Simulation summary

At the r2SCAN with HSE06 band edges level, the oxygen vacancy in orthorhombic Ba2PdO3 in Immm, No. 71 (site 2d at 0.5 0 0.5, in the growth that favours it most) (remark: further charges may be stable; The perfect crystal gains by a distortion that a defect or a carrier set off in another calculation, so it is probably unstable at 0 K, and these numbers are for the undistorted form) shows a formation energy with Fermi level at valence band top (charge 0) of 0.69 eV.
According to r2SCAN with HSE06 band edges, chlorine substituting for oxygen in monoclinic neodymium(III) iodate in P2_1/c, No. 14 (site 4e at 0.33 0.59 0.88, in equilibrium with the phases into which the crystal would decompose) (remark: further charges may be stable) has a formation energy with Fermi level at valence band top (charge +1) of 0.06 eV, a formation energy with Fermi level at valence band top (charge 0) of 2.69 eV and a formation energy with Fermi level at valence band top (charge -1) of 5.15 eV.
At the r2SCAN+rVV10 with HSE06 band edges level, the sulfur vacancy in tetragonal Ba2ZrS4 in I4/mmm, No. 139 (site 4e at 0 0 0.16, in the growth that favours it most) (remark: further charges may be stable; The perfect crystal gains by a distortion that a defect or a carrier set off in another calculation, so it is probably unstable at 0 K, and these numbers are for the undistorted form) shows a formation energy with Fermi level at valence band top (charge +2) of -2.75 eV, a formation energy with Fermi level at valence band top (charge +1) of -1.41 eV and a formation energy with Fermi level at valence band top (charge 0) of -0.06 eV.
According to r2SCAN with HSE06 band edges, samarium substituting for calcium in orthorhombic CaGe2O5 in Pbam, No. 55 (in the growth that favours it most) has a formation energy with Fermi level at valence band top (charge +1) of -3.57 eV and a formation energy with Fermi level at valence band top (charge 0) of 1.26 eV.
According to r2SCAN with HSE06 band edges, zirconium substituting for lanthanum in cubic La3YO6 in Ia-3, No. 206 (in the growth that favours it most) (remark: further charges may be stable) has a formation energy with Fermi level at valence band top (charge +1) of -3.51 eV and a formation energy with Fermi level at valence band top (charge -1) of 5.58 eV.
According to r2SCAN with HSE06 band edges, F on S's site in CaAl4S7 in Pmn21 (site 4b at 0.12 0.31 0.31, in the growth that favours it most) has a formation energy with Fermi level at valence band top (charge +1) of -1.63 eV, a formation energy with Fermi level at valence band top (charge 0) of 1.99 eV and a formation energy with Fermi level at valence band top (charge -1) of 4.21 eV.
At the r2SCAN+rVV10 with HSE06 band edges level, the fluorine vacancy in monoclinic C18H6F6N2O4 in P2_1/c, No. 14 (site 4e at 0.33 0.02 0.72, in equilibrium with the phases into which the crystal would decompose) (remark: further charges may be stable) shows a formation energy with Fermi level at valence band top (charge 0) of 1.44 eV.
At the r2SCAN with HSE06 band edges level, yttrium substituting for magnesium in rutile magnesium difluoride in P4_2/mnm, No. 136 (in the growth that favours it most) (remark: further charges may be stable) shows a formation energy with Fermi level at valence band top (charge +1) of -5.85 eV.
According to r2SCAN+rVV10 with HSE06 band edges, a tellurium antisite on the sulfur site in monoclinic Ga2TeS2 in Cc, No. 9 (site 4a at 0.03 0.41 0.11, in the growth that favours it most) has a formation energy with Fermi level at valence band top (charge +1) of 0.07 eV, a formation energy with Fermi level at valence band top (charge 0) of 0.09 eV, a formation energy with Fermi level at valence band top (charge -1) of 2.88 eV and a formation energy with Fermi level at valence band top (charge -2) of 5.07 eV.
According to r2SCAN with HSE06 band edges, tin substituting for antimony in tetragonal Nb2Ir2GaSb in I-42d, No. 122 (in the growth that favours it most) has a formation energy with Fermi level at valence band top (charge 0) of 0.67 eV and a formation energy with Fermi level at valence band top (charge -1) of 0.68 eV.
At the r2SCAN+rVV10 with HSE06 band edges level, germanium substituting for phosphorus in monoclinic In3AsP2 in Cc, No. 9 (site 4a at 0.38 0.25 0.63, in the growth that favours it most) shows a formation energy with Fermi level at valence band top (charge 0) of 1.16 eV and a formation energy with Fermi level at valence band top (charge -1) of 1.19 eV.
According to r2SCAN with HSE06 band edges, the indium vacancy in tetragonal ZnIn2SnP4 in I-42m, No. 121 (in the growth that favours it most) has a formation energy with Fermi level at valence band top (charge +3) of 1.47 eV, a formation energy with Fermi level at valence band top (charge +2) of 1.49 eV, a formation energy with Fermi level at valence band top (charge +1) of 1.47 eV, a formation energy with Fermi level at valence band top (charge 0) of 2.58 eV, a formation energy with Fermi level at valence band top (charge -2) of 4.95 eV and a formation energy with Fermi level at valence band top (charge -3) of 6.05 eV.